Calculated properties

r2SCAN gives Ge segregant at the Σ3 (112)[1-10] STGB in bcc W (ground-state solute position, one solute per 0.74 nm² of boundary) a minimum Ge-W distance from the solute of 2.70 Å, a Bader partial charge of the Ge impurity atom of -0.47 e and an atomic volume of the Ge solute (Voronoi) of 16.2 Å³.